Computed values

At the r²SCAN+rVV10 level, the band of the O-H stretch of hydrogen-bonded OH bonded to Si (one mode per cell) at the reacting site after the step O-Hf(OMe)3* → O-HfH(OMe)2* + H2C=O (earlier: Hf(OMe)4 monomer binds at O-H and loses OMe as MeOH) on α-cristobalite SiO2(101) slab bearing 4.9 single silanols (≡Si-OH) per square nanometer of surface (1.6 nm² supercell) (remark: such values missed their lab check in r2SCAN+rVV10; the product may have lower forms) shows a harmonic vibrational wavenumber ν̃ of 3264 1/cm and a harmonic wavenumber after deuteration (H → D) of 2387 1/cm.